Calculations on thorium ruthenium silicide (ThRu₃Si₂) [P6/mmm] with r2SCAN yield an E_form of -0.77 eV/atom.

Calculations on hexagonal InFeO₃ with PBE yield an E_form of -1.40 eV/atom.

With r2SCAN, we obtain for CmRhAl [Pnma] an E_form of -0.87 eV/atom.

Calculations on Y₂La₂GeH₂TeS₂ [R3m] with optB86b-vdW yield an E_form of -1.54 eV/atom.